First-principles data

At the RPBE//r2SCAN+rVV10 level, the removal of one surface atom as SiCl(g) on initially bare Si(100), with buckled dimers (p(2×2)), after adsorbing 5.1 Cl per nm² (1.18 nm² cell) (remark: not checked against measurements; an upper bound) shows a minimum removal energy over the sites sampled, any ligands coming from the surface of 5.04 eV.